formula  symmetry  functional  distance from calcium to the closest atom in its first coordination shell [Å]  longest Ca–neighbour distance in the first coordination sphere [Å]
CaFeOS  P2<sub>1</sub>, No. 4  HSE06 hybrid DFT  2.308  2.309
CaGe<sub>2</sub>Se<sub>4</sub>Sr  P2/m, No. 10  r2SCAN meta-GGA  2.983  2.990
Ca<sub>4</sub>Cl<sub>5</sub>P  C2/m, No. 12  r2SCAN meta-GGA  2.726  2.906